Calculated properties

(010) Ca₂CdBi₂ surface (No. 36), 17.5 Å thick / vdW-DF3-opt1 (remark: doubtful: it includes the strain energy of another functional's geometry) / surface formation energy 0.63 J/m2
(001) CdAs₂ surface (No. 92), 5.1 Å thick / PET-OMAD-S (machine-learned potential) / surface formation energy 0.32 J/m2
(11-20) BaCa₂Br₆ surface (No. 162), 7.4 Å thick / r²SCAN / surface formation energy 0.23 J/m2
(010) ScAgTe₂O₈ surface (No. 65), 3.6 Å thick / PBEsol / surface formation energy 0.41 J/m2
CoPS (Pmn21), (010) surface, 13.1 Å film / r2SCAN+rVV10 / surface formation energy 1.90 J/m2
MgHgZnTe3 (Cm), (010) surface, 8.9 Å film / HSEsol (remark: doubtful: it includes the strain energy of another functional's geometry) / surface formation energy 0.28 J/m2
(100) TiV₂WN₂ surface (No. 44), 5.9 Å thick / r²SCAN / surface formation energy 2.22 J/m2
(0001) Ag₃Te surface (No. 194), 4.7 Å thick / PBEsol / surface formation energy 0.65 J/m2
(0001) Co₂Se₃ surface (No. 167), 5.2 Å thick / LDA (remark: doubtful) / surface formation energy 0.93 J/m2
(010) CsMgInAs₂ surface (No. 12), 4.4 Å thick / AM05 / surface formation energy 0.41 J/m2
(110) MnFeAl₂ surface (No. 225), 6.1 Å thick / PBEsol / surface formation energy 2.12 J/m2
(0001) Co₂Si₃ surface (No. 164), 13.9 Å thick / r²SCAN / surface formation energy 1.58 J/m2